Computed values

As1 F2 O6 P1 Se1 [P3] by HSE06+D3 -> theoretical Eg 4.2 eV
CsKNa2C4 [Pmm2] by DD-RSH-CAM -> theoretical Eg 6.9 eV
B4PAsSb2 [Pmm2], at 12 GPa by DFT-HSE06 -> theoretical Eg 0.8 eV
Ga2 Hg1 S2 Se2 [C2], pressure: 1 GPa by GW (G0W0@r²SCAN) -> theoretical Eg 2.4 eV
ZrAuZn [Amm2] by HISS -> theoretical Eg 0.0 eV
rhombohedral LaFeO3 [R-3c], +2.4% biaxial strain in the (0001) plane by PBEsol+SOC -> theoretical Eg 0.0 eV
Ir3 Pb1 Sn2 [R32] by r²SCAN+rVV10 -> theoretical Eg 0.0 eV
Cd4 Mg2 S3 Se3 [P3m1] by B3PW91 -> theoretical Eg 2.4 eV
Al1 Sm2 Zn1 [Cmmm] by N12 -> theoretical Eg 0.0 eV
Ac2 As1 Br1 H2 [P-3m1] by r²SCAN+D3(BJ)-ATM -> theoretical Eg 1.9 eV
Cd1 Mg2 Se4 Zn1 [P-4m2], (110) plane strained biaxially by -2% by DFT (LDA) -> theoretical Eg 1.4 eV
C1 Te2 [Ibam] by MS2 -> theoretical Eg 0.4 eV
ordered GaAs0.5Sb0.5 [Cm], +3% axial strain along [100] at fixed cross-section by CAM-B3LYP -> theoretical Eg 2.8 eV; vs measured: unstrained GaAs0.5Sb0.5 (alloy, F-43m): band gap = 0.81 eV
Hf2As2Se [P-3m1] by DFT-HSE06 -> theoretical Eg 0.2 eV
Ca3PdAg2 [P4/mmm] by DFT-PBEsol -> theoretical Eg 0.0 eV
Ag1 Na2 Rb1 S2 [Pnnm] by PBE0+SOC -> theoretical Eg 3.8 eV